{"compound": "CI₃F₃Si", "space_group": "C2/m", "system": "under 1.5 GPa", "method": "DD-RSH-CAM", "theoretical band gap [eV]": 5.15}
{"compound": "Pt₂CuAl", "space_group": "Cmmm", "method": "TM", "volume [Å³/atom]": 13.6}
{"compound": "HfSn4Se10", "space_group": "P-3m1", "system": "+0.75% biaxial strain in the (0001) plane", "method": "rev-vdW-DF2", "hole mass (harmonic mean over directions) [m_e]": 0.532, "energy relative to the unstrained cell [meV/atom]": 1.011, "mean in-plane stress, positive in tension [GPa]": 0.839}
{"compound": "C₂₆H₁₂S₈", "space_group": "P1̄", "system": "under 1 GPa", "method": "rVV10", "longest distance from S to its first shell of neighbours [Å]": 1.772, "change in volume [%]": -5.715}
{"compound": "hexachlorobenzene (C₆Cl₆)", "system": "biaxially strained by -0.5% in the (100) plane", "method": "HSE06+D3", "remark": "doubtful", "electron effective mass [m_e]": 3.77}
{"compound": "MgIrZn₂O₆", "space_group": "R3", "system": "under 15 GPa", "method": "MS1", "density of states within about 0.2 eV of the Fermi level [states/eV per atom]": 0.586}
{"compound": "V2B", "space_group": "I4/mcm", "method": "rev-vdW-DF2", "remark": "doubtful: it includes the strain energy of another functional's geometry", "formation energy [eV/atom]": -0.55}
{"compound": "Au", "system": "biaxially strained by +0.75% in the (111) plane", "method": "MVS", "density of states within about 0.2 eV of the Fermi level [states/eV per atom]": 0.258, "mean Fermi velocity [10⁵ m/s]": 14.84}
{"compound": "NiAg₈In₅", "space_group": "Amm2", "system": "(001) in-plane biaxial strain of -1.5%, no out-of-plane cell relaxation", "method": "r2SCAN", "density of states within about 0.4 eV of the Fermi level [states/eV per atom]": 0.315, "energy relative to the unstrained cell [meV/atom]": 5.720, "mean in-plane stress, positive in tension [GPa]": -3.449}
{"compound": "CuLaPd", "space_group": "P6̄2m", "method": "PET-OMat-S (machine-learned potential)", "formation energy [eV/atom]": -0.54}
{"compound": "YPt₂Ge₂", "space_group": "P4/nmm", "system": "under 6 GPa", "method": "PBEsol", "lowest optical phonon at the zone centre (negative if imaginary) [cm⁻¹]": 55.53}
{"compound": "In2O3", "space_group": "Pbcn", "system": "+3.6% shear strain between [001] and [010]", "method": "r2SCAN", "remark": "doubtful: two programs disagree under PBEsol", "hole mass (harmonic mean over directions) [m_e]": 2.458}
{"compound": "KBaMo6Se6", "space_group": "P-6", "method": "LDA", "theoretical band gap [eV]": 0.00}
{"compound": "BaHfS₄", "space_group": "C2/c", "method": "PBEsol", "remark": "doubtful", "hole mass (harmonic mean over directions) [m_e]": 1.132}
{"compound": "Ni₂Zn", "space_group": "Immm", "method": "PBEsol", "density of states within about 0.2 eV of the Fermi level [states/eV per atom]": 1.225, "mean Fermi velocity [10⁵ m/s]": 2.412}
{"compound": "PS", "space_group": "P-3m1", "method": "OFR2", "theoretical band gap [eV]": 0.39}
{"compound": "CsCa2BiO5", "space_group": "Immm", "method": "TASK", "remark": "doubtful", "hole mass (harmonic mean over directions) [m_e]": 2.010}
{"compound": "Fe₂Pt₇", "space_group": "P3̄1m", "method": "MACE-MPA-0 (machine-learned potential)", "bulk modulus [GPa]": 235}
{"compound": "InTe₂", "space_group": "P3̄m1", "system": "(101̄0) in-plane biaxial strain of +1%, no out-of-plane cell relaxation", "method": "HSEsol", "theoretical band gap [eV]": 0.00}
{"compound": "CoPtIr₂Si₄", "space_group": "Pm", "method": "MACE-MPA-0 (machine-learned potential)", "remark": "without LO-TO splitting", "highest zone-center phonon [cm-1]": 425}
{"compound": "BaAl2Ga2O7", "space_group": "P63/m", "method": "HSE06", "electron effective mass [m_e]": 0.38}
{"compound": "Fe₅Pt₂", "space_group": "C2/m", "system": "same cell size and shape as Fe₅Co₂", "method": "PBEsol+SOC", "density of states within about 0.2 eV of the Fermi level [states/eV per atom]": 1.139, "largest spin moment on one atom [μB]": 2.312, "largest orbital moment on one atom, in size [μB]": 0.055}
{"compound": "Au₆CdPb", "space_group": "Pmm2", "method": "PBEsol", "elastic Debye temperature [K]": 114.8}
{"compound": "SrAl₂ZrO₆", "space_group": "P4/mmm", "method": "AM05", "electron effective mass [m_e]": 0.60}